{"formula": "near-interface oxygen vacancy in a-HfO2/a-SiO2", "case": "2.0 Å into the amorphous HfO2 from interface 1", "xc": "HISS", "remark": "one site in one model; the defect moves or rebonds away from this site; a lower structure may be missing; the same calculation in HSE06 missed its lab check", "thermodynamic transition level ε(+2/0) relative to the valence band maximum of amorphous HfO2 [eV]": 4.68}